Calculated properties

MACE-MPA-0 (machine-learned potential) gives Pd6InSb (P-6m2) an incompressibility of 136 GPa.

DFT (PBEsol) gives MoWNb<sub>2</sub>C<sub>4</sub> (P3m1) an incompressibility of 334 GPa.

SevenNet-l3i5+D3(BJ) (machine-learned potential) gives YScO<sub>3</sub> (yttrium scandate) (Pnma) an incompressibility of 165 GPa.

MACE-MPA-0 (machine-learned potential) gives VTaHfC<sub>2</sub> (R3m) an incompressibility of 221 GPa.

PBEsol+U gives ZnSiSbAs (I212121) an incompressibility of 64 GPa.

PET-OMat-S (machine-learned potential) gives RuAgCsBr<sub>3</sub>Cl<sub>3</sub> (P1) an incompressibility of 10 GPa.

MACE-MPA-0 (machine-learned potential) predicts that Fe2Ir (C2/m) has an incompressibility of 179 GPa.

PET-OMat-S (machine-learned potential) predicts that Ga<sub>3</sub>InPdSr (Cmcm) has an incompressibility of 50 GPa.

PET-OMAD-S (machine-learned potential) predicts that AlPt<sub>3</sub>Y<sub>2</sub> (P6<sub>3</sub>/mmc) has an incompressibility of 137 GPa.

MACE-MPA-0 (machine-learned potential) predicts that double perovskite ZrLa<sub>2</sub>MgO<sub>6</sub> has an incompressibility of 135 GPa.

PET-OMAD-S (machine-learned potential) predicts that GeSi<sub>7</sub>C<sub>7</sub>Sn (R3m) has an incompressibility of 169 GPa.

SevenNet-0 (machine-learned potential) gives ScYLa<sub>2</sub> (R3m) an incompressibility of 32 GPa.

PET-OMAD-S (machine-learned potential) gives SnPbCd<sub>2</sub>K<sub>4</sub> (Amm2) an incompressibility of 13 GPa.

DFT (r2SCAN) predicts that Al5As3Se3 (Pmm2) has an incompressibility of 53 GPa.

DFT (PBEsol) predicts that Hg<sub>2</sub>ZnMgSeTe<sub>3</sub> (Pmm2) has an incompressibility of 44 GPa.

DFT (PBEsol) predicts that Mn2Co3Ni3 (P4mm) (remark: doubtful) has an incompressibility of 208 GPa.